{"formula": "MnLu₄S₇ (001)", "sg": "C2/m, no. 12", "xc": "r²SCAN", "remark": "on the second side of (001), C next to Lu, H to S", "barrier to splitting gaseous CH4 in r2SCAN [eV]": 1.73, "barrier to splitting adsorbed CH4 in r2SCAN [eV]": 1.97, "transition-state energy for splitting CH4 in r2SCAN [eV]": 1.73, "energy of CH4's fragments side by side in r2SCAN [eV]": 1.60}
{"formula": "CoVGe", "sg": "Pnma, no. 62", "xc": "r²SCAN", "largest atomic moment [μB]": 1.52, "magnetisation [T]": 0.00, "size of the spin polarisation at Fermi level [%]": 0.00, "lead of parallel spins over the best other order [meV per magnetic atom]": -36}
{"formula": "HoLiS₂", "sg": "R3̄m, no. 166", "xc": "r2SCAN+rVV10", "shear modulus [GPa]": 35, "Young's modulus [GPa]": 87}
{"formula": "In₂ZnGeN₄", "sg": "I4̄2m, no. 121", "case": "anion: N", "xc": "r²SCAN", "energy of hydrolysis to NH3 [eV per H₂O]": -0.94}
{"formula": "BaTi4O6", "sg": "P4/mmm", "case": "(210) surface", "xc": "r2SCAN+U", "remark": "with the H2O split", "adsorption energy of H2O on a metal or metalloid ion [eV]": -1.13, "adsorption energy of H2O on a metal or metalloid ion less that of NH3 [eV]": -0.28}
{"formula": "Mg2SnO4", "sg": "Imma", "xc": "r2SCAN+rVV10", "volume [Å³/atom]": 11.3}
{"formula": "Mg₂BaP₂", "sg": "P3̄m1, no. 164", "xc": "r2SCAN+rVV10", "calculated band gap [eV]": 1.45}
{"formula": "MoV₁₅C₈", "sg": "Cm, no. 8", "xc": "r²SCAN", "formation energy [eV/atom]": -0.54}
{"formula": "In₂Ti₂N (0001)", "sg": "R3̄m, no. 166", "xc": "PET-MAD", "adsorption energy of whole H2O by a learned potential, which relaxed the structures [eV]": -0.29}
{"formula": "Ca3LaPd4", "sg": "Amm2", "xc": "r²SCAN", "density [g/cm³]": 5.96, "energy above competing phases [meV/atom]": -18, "cohesive energy [eV/atom]": 4.07, "states at Fermi level [per eV per atom]": 0.39}
{"formula": "NiGeSb (011)", "sg": "Pbca, no. 61", "case": "spin polarisation off", "xc": "r²SCAN", "surface energy [J/m2]": 0.95}
{"formula": "Ni₁₂GdB₆", "sg": "R3̄m, no. 166", "xc": "r²SCAN", "remark": "the magnetic order is undecided", "magnetic moment [μB/atom]": 0.00}
{"formula": "CrB-type yttrium monosilicide", "xc": "r²SCAN", "volume [Å³/atom]": 21.7}
{"formula": "TeSO₄", "sg": "Cc, no. 9", "case": "Sb-for-Te substitution", "xc": "the study of a defect (r2SCAN, against HSE06's band edges, with one trapped carrier's self-interaction removed)", "defect's formation energy in mid-gap, under the growth that favours it [eV]": 0.21}
{"formula": "Zn₂Yb (011)", "sg": "Imma, no. 74", "xc": "RPBE", "remark": "relaxed again to a volume 10% larger than its try's", "adsorption energy of C by RPBE [eV]": 2.67}
{"formula": "Ni₃SiB", "sg": "C2/m, no. 12", "xc": "r²SCAN", "formation energy [eV/atom]": -0.36}
{"formula": "Ca5Si2", "sg": "C2/c", "case": "no spin", "xc": "r²SCAN", "density [g/cm³]": 1.99, "cohesive energy [eV/atom]": 3.25, "states at Fermi level [per eV per atom]": 0.292}
{"formula": "Ag₂TeBr₆", "sg": "R3̄, no. 148", "xc": "r2SCAN+D4", "magnetic moment [μB/atom]": 0.00}
{"formula": "NiTh₃", "sg": "Cmcm, no. 63", "xc": "r2SCAN+rVV10", "bulk modulus [GPa]": 71}
{"formula": "Nb₄SnSr₂₃O₃₂", "sg": "Cm, no. 8", "case": "spin polarisation off", "xc": "r²SCAN", "volume [Å³/atom]": 17.5}
{"formula": "In₂Ba₄Te₂Se₅", "sg": "P4/mbm, no. 127", "case": "Co-for-In substitution", "xc": "r2SCAN+rVV10, against HSE06's band edges", "defect's donor level, below the conduction-band bottom [eV]": 2.42, "defect's acceptor level, above the valence-band top [eV]": 0.70, "defect's deepest level, from the nearer band edge [eV]": 0.70}
{"formula": "AgCa₂O₂Br₂", "sg": "I4/mmm, no. 139", "xc": "r2SCAN+rVV10", "shear modulus [GPa]": 24, "Young's modulus [GPa]": 64}
{"formula": "Cu₂LiAs₂ (111̄)", "sg": "C2/m, no. 12", "xc": "r²SCAN", "remark": "perhaps lowered by a distortion", "surface energy [J/m2]": 0.48}
{"formula": "CeCo4B4-type Rh₄LuB₄ (001)", "xc": "r²SCAN", "adsorption energy of whole CH4 in r2SCAN [eV]": -0.40}
{"formula": "CdCu₂SiSeS₃", "sg": "Cm, no. 8", "xc": "r²SCAN", "shear modulus [GPa]": 30, "Young's modulus [GPa]": 79}
{"formula": "Nb₆Mg₃O₁₁", "sg": "P3̄m1, no. 164", "xc": "HSE06", "calculated band gap [eV]": 1.23}
{"formula": "Ca₈N", "sg": "Fm3̄m, no. 225", "xc": "r²SCAN", "formation energy [eV/atom]": -0.25}
{"formula": "Fe3Ni3P2", "sg": "C2", "xc": "r²SCAN", "bulk modulus [GPa]": 183}
{"formula": "TaHf₄ScGe₄", "sg": "P4/m, no. 83", "xc": "PBEsol", "bulk modulus [GPa]": 143}
{"formula": "ordered Sr₂MnGe₁.₇₅Si₀.₂₅OS₆", "sg": "Cm, no. 8", "xc": "HSE06", "calculated band gap [eV]": 3.52}
{"formula": "V₄MgO₁₀", "sg": "P1̄, no. 2", "xc": "r2SCAN+U", "density [g/cm³]": 3.54, "energy above competing phases [meV/atom]": 20}
{"formula": "In₃₁AgTe₁₆Se₃₂", "sg": "P1, no. 1", "case": "spin polarisation off", "xc": "r2SCAN+rVV10", "calculated band gap [eV]": 0.08}